Computed values

a-InGaZnO₄ at a low density of 4.75 g/cm³, O atom (neighbours Ga at 1.83 Å (which has 3 O), Ga at 1.85 Å (4 O), In at 2.46 Å (5 O); 2.86 Å from the defect) at an O vacancy (charge +1; the missing O was bonded to 2 In, 1 Ga and 1 Zn; nearest metals Ga at 2.1 Å, In at 2.1 Å, Zn at 2.6 Å, In at 2.6 Å and Zn at 3.5 Å) by LAK on r2SCAN geometries (remark: not checked against measurements; a learned potential made the glass; this form is never the stable one in HSE06) => isotropic ¹⁷O hyperfine constant a_iso -67.6 MHz, principal ¹⁷O HFCC (smallest in magnitude) -52.3 MHz, principal value of A(¹⁷O) with the second-largest magnitude -52.8 MHz, largest-magnitude principal value of the ¹⁷O hyperfine tensor -97.8 MHz